compound; space group; method; result
cubic Laves phase ScNi₂; -; DFT (r2SCAN); "reflectance at 450 nm 57 %; reflectance at 550 nm 62 %; reflectance at 633 nm 71 %; reflectance at 650 nm 72 %"
ScZr5Rh6; Cmmm; DFT (r2SCAN); "Bader volume averaged over Sc sites 10.3 Å^3; Bader volume averaged over Zr sites 13.5 Å^3; Bader volume averaged over Rh sites 22.0 Å^3"
NiPt₂O₆; P3̄1m; DFT (r2SCAN); average on-site plus induced spin moment μ_s per Ni 3.99 Bohr magnetons
YFe₂Ge₂; I4/mmm; DFT (r2SCAN); "reflectance at 450 nm 41 %; reflectance at 550 nm 45 %; reflectance at 633 nm 51 %; reflectance at 650 nm 52 %"